Task: estimate the r2SCAN-D4//ωB97X-D3(BJ) result for the gas-phase dissociative electron attachment e⁻ + SbCl → Sb⁻ + Cl (remark: not checked against measurements).
Answer: minimum energy thermochemically required for the reaction at 0 K 2.14 eV

Q: What does B2GP-PLYP-D3(BJ)//ωB97X-D3(BJ) give for the gas-phase dissociative electron attachment e⁻ + BMe2(NSi2H6) → BMe(NSi2H6)⁻ (rearranged) + CH3 (remark: not checked against measurements)?
A: The minimum energy thermochemically required for the reaction at 0 K is 2.26 eV.

Q: What does ωB97M-V//ωB97X-D3(BJ) give for the gas-phase dissociative electron attachment e⁻ + GeMe3(SMe) → GeMe3⁻ + SMe (remark: not checked against measurements)?
A: The minimum energy thermochemically required for the reaction at 0 K is 2.15 eV.

Q: What does r2SCAN-D4//ωB97X-D3(BJ) give for the gas-phase reaction e + MoFCl → MoF + Cl⁺ + 2e (remark: not checked against measurements)?
A: The minimum energy thermochemically required for the reaction at 0 K is 17.10 eV.

Q: What does CCSD(T)//ωB97X-D3(BJ) give for the gas-phase dissociative electron attachment e⁻ + Ru(CO)2(NH3) → Ru(CO)(NH3)⁻ + CO (remark: not checked against measurements; spin-contaminated)?
A: The minimum energy thermochemically required for the reaction at 0 K is 1.20 eV.

Task: estimate the B2GP-PLYP-D3(BJ)//ωB97X-D3(BJ) result for the gas-phase dissociative electron attachment e⁻ + Si(NEt2)(OMe)3 → Si(NEt2)(OMe)2⁻ + OCH3 (remark: not checked against measurements).
Answer: minimum energy thermochemically required for the reaction at 0 K 4.04 eV

Q: What does PBE0-D3(BJ)//ωB97X-D3(BJ) give for the polar dissociation of an isolated SiH2 molecule to SiH⁺ and H⁻ by electron impact (remark: not checked against measurements)?
A: The minimum energy thermochemically required for the reaction at 0 K is 10.58 eV.

Task: estimate the ωB97M-V//ωB97X-D3(BJ) result for the gas-phase ion-pair formation e⁻ + Ta(NtBu)(NEtMe) → Ta(NtBu)⁻ + NEtMe⁺ (rearranged) + e⁻ (remark: not checked against measurements).
Answer: minimum energy thermochemically required for the reaction at 0 K 8.44 eV

Task: estimate the CCSD(T)//ωB97X-D3(BJ) result for the gas-phase dissociative ionization e⁻ + SiMe(NHMe) → Si(NHMe)⁺ + CH3 + 2 e⁻ (remark: not checked against measurements).
Answer: minimum energy thermochemically required for the reaction at 0 K 9.72 eV

Task: estimate the B2GP-PLYP-D3(BJ)//ωB97X-D3(BJ) result for the gas-phase reaction e + YCl3 → YCl2 + Cl⁺ + 2e (remark: not checked against measurements).
Answer: minimum energy thermochemically required for the reaction at 0 K 18.12 eV

Q: What does PBE0-D3(BJ)//ωB97X-D3(BJ) give for the gas-phase reaction e + SnFCl2 → SnFCl + Cl⁺ + 2e (remark: not checked against measurements)?
A: The minimum energy thermochemically required for the reaction at 0 K is 14.77 eV.

Q: What does ωB97M-V//ωB97X-D3(BJ) give for the gas-phase dissociative electron attachment e⁻ + HfCl3I → HfCl2I + Cl⁻ (remark: not checked against measurements)?
A: The minimum energy thermochemically required for the reaction at 0 K is 1.63 eV.